Q: What does rev-vdW-DF2 give for Ti2Rh5Co2Al5 (space group P4mm)?
A: The net magnetization is 0.02 Bohr magnetons per atom.

Task: estimate the PBEsol result for Na2AgBiSb2 (space group P-4m2).
Answer: volume per atom 28.4 Å3/atom

Q: What does PET-OMat-S (machine-learned potential) give for Fe2LaO6Ru (space group R3, #146) (remark: without LO-TO splitting)?
A: The maximum zone-center phonon frequency (no LO-TO splitting) is 561 cm-1.

Q: What does MACE-MPA-0 (machine-learned potential) give for a sheet of InGaS2 (+0.5% biaxial strain in its plane)?
A: The lowest optical phonon frequency at Γ (imaginary shown as negative) is 58.67 cm-1.

Q: What does SevenNet-l3i5 (machine-learned potential) give for ordered Cd0.5Hg0.5Se (space group R3m, #160)?
A: The E_f is -0.42 eV per atom.

Q: What does WC give for As2Cu3Pd (space group P-4m2, #115)?
A: The N(E) within ~0.2 eV of EF is 0.352 states/eV per atom.

Task: estimate the PBE result for ordered TiHg0.5Cd0.5 (space group Fm-3m, #225).
Answer: lowest optical phonon frequency at Γ (imaginary shown as negative) 105.4 cm-1

Q: What does r2SCAN give for a two-dimensional crystal of MoS4Se2W2 (remark: doubtful)?
A: The E_vac − E_VBM is 6.01 eV.